crystal	space group	system	functional	remark	result
tetragonal GeSi3	P-4m2	In_Ge, an ordered alloy	hybrid DFT (HSE06)	may be too deep; this method missed its lab check	(0/-1) acceptor level above the valence band 0.14 eV; (0/-1) acceptor level below the conduction band 0.78 eV
tetragonal ZrO2:Lu,Nb (P42/nmc, 3.12% Lu and 3.12% Nb relative to all cations)	-	stress-free, one quasi-random Zr30LuNbO64 cell	r²SCAN+rVV10	-	mean qB(Lu) 2.24 e; mean qB(Zr) 2.70 e; mean qB(Nb) 2.84 e; mean qB(O) -1.34 e
monoclinic InGaZnO4	P2/m	Hf_In-V_Ga complex, with its cations ordered, in its lowest form at each charge	HSEsol	not checked against measurements	minimum principal component of the elastic dipole tensor, charge state -2, Fermi level at the valence band maximum (positive for expansion) -6.1 eV; median eigenvalue of Pij for q = -2 and EF = Ev (positive = lattice expansion) 5.0 eV; largest eigenvalue of the defect force-dipole tensor at charge -2, with the Fermi level at the valence band edge (positive when the defect expands the lattice) 11.5 eV
trigonal V2N	P-31m	aluminum diffusing by the vacancy mechanism, on V's site, paired with a vacancy of V	optB86b-vdW on r²SCAN geometries	the same calculation in r2SCAN missed its lab check	activation energy of diffusion at a fixed vacancy concentration 2.44 eV
rhombohedral LaAlO3	R-3c	F on O's site, charge +1	DFT (r2SCAN)	such values missed their lab check	O 1s binding-energy shift from the defect-free crystal in the initial-state approximation (average of 4 atoms 2.6 Å from the defect center) 0.19 eV; O 1s binding-energy shift from the defect-free crystal in the initial-state approximation (average of 4 atoms 2.7 Å from the defect center) 0.19 eV; initial-state chemical shift of the oxygen 1s binding energy for one atom 3.5 Å from the centre of the defect, referenced to the perfect lattice 0.10 eV; O 1s binding-energy shift from the defect-free crystal in the initial-state approximation (average of 2 atoms 3.8 Å from the defect center) 0.26 eV
tricarbonyl(2,3-dimethylbutadiene)ruthenium adsorbed on TiN(111), with a full layer of O in the places of the next N, and H on one O in three	-	coverage 1.08 per nm², intact	r²SCAN+rVV10	an idealized termination	d_min(C_ads···H_surf), nonbonded 2.25 angstrom
beta-Ga2O3	C2/m	Co_i	r²SCAN with HSE06 band edges	a lower state may be missing; less sure for a partly filled d or f shell; the host's gap may be too narrow	(+2/+1) double donor level above the valence band 2.89 eV; (+2/+1) double donor level below the conduction band 1.31 eV; (+1/0) donor level above the valence band 3.97 eV; (+1/0) donor level below the conduction band 0.22 eV
dissociative electron attachment to gas-phase SiH2I2 yielding SiH2I⁻ + I	-	-	r²SCAN-D4//ωB97X-D3(BJ)	not checked against measurements	thermodynamic threshold energy at 0 K 0.95 eV
gas-phase reaction MoF6 + Si(OH)(NH2)3 → Mo(OSi(NH2)3)F5 + HF	-	second reactant: a molecular model of a silanol on nitride; surface modeled: silicon nitride	r²SCAN-D4//ωB97X-D3(BJ)	not checked against measurements	activation enthalpy at 298 K relative to the separated reactants on the singlet surface 24.8 kJ mol⁻¹
the gas-phase dissociative ionization e⁻ + SnMeCl2 → SnCl2 + CH3⁺ + 2 e⁻	-	-	B2GP-PLYP-D3(BJ)//ωB97X-D3(BJ)	not checked against measurements	thermodynamic threshold energy at 0 K 10.64 eV
near-interface Si_Ga in an a-SiO2/a-InGaZnO4 stack	-	2.5 Å into the amorphous InGaZnO4 from interface 1	hybrid DFT (HSE06)	one site in one model; shallow levels aren't counted	stable charge state q for any EF in the a-InGaZnO4 gap 1 e
amorphous In-Ga-Zn-O (In:Ga:Zn = 2:1:1)	-	Zn atom (bonded to 4 O; 2.25 Å from the defect) at interstitial H (charge +1; as a hydroxyl; nearest metals Zn at 2.3 Å, Zn at 2.3 Å, In at 2.6 Å, Ga at 2.8 Å and In at 3.0 Å)	LAK on r²SCAN geometries	such values missed their lab check; a learned potential made the glass	C_Q (e²qQ/h) of ⁶⁷Zn -8.7 MHz
N2O adsorbed on Ru(0001) precovered with 1 ML H in fcc hollows	-	coverage 0.99 per nm², intact	r²SCAN+rVV10	-	d_min(O_ads···Ru_surf), nonbonded 3.60 angstrom; maximum adsorption-induced N–O bond length change 0.001 angstrom; largest change in N-N bond length on adsorption 0.000 angstrom
reaction Ta((CH3)3CN)(N(CH3)2)3(g) + 2 SiHCl3(g) → TaSi2(s) + CH3C(CH2)CH3(g) + 2 CH3NCH2(g) + 2 HCN(g) + 3/2 H2(g) + 6 HCl(g)	-	-	CCSD(T) with measured sublimation enthalpies and rev-vdW-DF2's formation energy of the solid	-	reaction enthalpy at 298 K 9.75 eV
wurtzite GaN	P63mc	Sr on Ga's site, net spin 1 μB at charge 0 and 0 μB at charge -1	HSE06 + one-dimensional multiphonon theory	the carrier changes its orbital on the way; from an extrapolated curve; near or past the s-wave limit, so it only shows fast capture; such values missed their lab check badly, and real capture can be far faster	direct non-radiative multiphonon capture cross-section for holes at 300 K, defect initially in charge state -1 8.8e-14 cm²; direct non-radiative multiphonon capture cross-section for holes at 150 K, defect initially in charge state -1 1.6e-13 cm²; direct non-radiative multiphonon capture cross-section for holes at 450 K, defect initially in charge state -1 6.1e-14 cm²; direct multiphonon hole capture coefficient at 300 K for the defect in charge state -1 8.9e-07 cm³/s; thermal activation energy of σp near 300 K, hole capture by the defect in charge state -1 -0.02 eV
reaction Rh(CH2CHCHCH2)(Cp)* → Rh(CH2CHCCH2)(Cp)* + H* on Rh(211) precovered with 11.2 H per nm²	-	1.78 nm² cell	rev-vdW-DF2	-	stretched C-H bond length in the TS geometry (bond breaking) 1.48 angstrom; magnitude of the TS imaginary frequency with the slab atoms held fixed 695 1/cm; q_ads(TS), net Bader charge -0.04 e; ΔE_ZPE‡ for the forward reaction -0.15 eV
the reaction CH3Cl* → CH3* + Cl* on Si-terminated MnP-type RhSi(011) (axes b < a < c)	-	-	harmonic transition-state theory on optB88-vdW//rev-vdW-DF2	the same calculation in rev-vdW-DF2 missed its lab check on barriers	log10 kf(200 °C) in s⁻¹ 5.8; log10 kf(300 °C) in s⁻¹ 6.9; log10 kf(400 °C) in s⁻¹ 7.7; log10 of the reverse rate constant in s⁻¹ at 300 °C, per site at unit coverages -10.2; log10 of the reaction probability per gas-surface collision at 300 °C -4.0
Si3H8* on Si-terminated IrSi(011) (setting with b < a < c)	-	-	detailed balance with unit sticking on r²SCAN+rVV10//rev-vdW-DF2	the same calculation in rev-vdW-DF2 missed its lab check on binding energies; some starts fell apart, so it may be short-lived	common logarithm of the desorption rate coefficient k_des in s⁻¹ at 200 °C 9.7; common logarithm of the desorption rate coefficient k_des in s⁻¹ at 300 °C 10.9; common logarithm of the desorption rate coefficient k_des in s⁻¹ at 400 °C 11.7
gas-phase dissociation AlMe2I → AlMeI + CH3	-	-	CCSD(T)//ωB97X-D3(BJ)	not checked against measurements	bond dissociation energy at 0 K 3.49 eV
Ir	Fm-3m	jump of one solute Hf atom into a neighboring Ir vacancy, 2.72 Å jump with fractional vector 0, 0.5, 0.5	r²SCAN + a wind-force scattering model	this method missed its lab check; its sign is often wrong in transition metals	wind effective valence times resistivity, K, with the current parallel to the atomic jump (negative sign for a wind force along the electron flow) 80 uOhm cm
Si-doped m-HfO2 (space group P21/c), 6.25 cat.% Si, with uncompensated O vacancies at 3.12% of O sites	-	stress-free, one quasi-random Hf30Si2O62 cell	DFT (LDA)	not checked against measurements	shortest pseudocubic lattice parameter 5.048 angstrom; intermediate-length cell edge in the pseudocubic setting 5.081 angstrom; longest cell edge in the pseudocubic setting 5.246 angstrom
Cl⁻ formation from gaseous NiCl(OH) by electron-induced ion-pair dissociation, leaving Ni(OH)⁺	-	-	ωB97M-V//ωB97X-D3(BJ)	not checked against measurements	thermodynamic threshold energy at 0 K 8.96 eV
clean W(110) surface	-	reaction Mo(NMe2)4 → C8H23MoN4* + H* (by C-H scission; Mo(NMe2)4 = tetrakis(dimethylamido)molybdenum) at a full inhibitor layer of butanethiol (bound by BuSH → C4H9* + S* + ½ H2; 2.7 per nm²), less one molecule per cell,, 1.48 nm² cell, gas at 10 Pa	transition-state theory on r²SCAN+rVV10	not checked against measurements; an unconfirmed saddle; assumes that the H is carried off; with estimated vibrations	log10 of the net rate per site in s⁻¹ at 150 °C, ignoring competing reactions -0.1; log10 of the net rate per site in s⁻¹ at 250 °C, ignoring competing reactions -1.2; log10 of the net rate per site in s⁻¹ at 350 °C, ignoring competing reactions -2.0
orthorhombic Sb2Se3	-	As_Sb, on the 4c site with 5 Se neighbours at a mean 2.84 Å	r²SCAN+rVV10	-	QTAIM charge of the As atom with the defect in the +2 charge state 0.58 e; QTAIM charge of the As atom with the defect in the 0 charge state 0.60 e; QTAIM charge of the As atom with the defect in the -2 charge state 0.28 e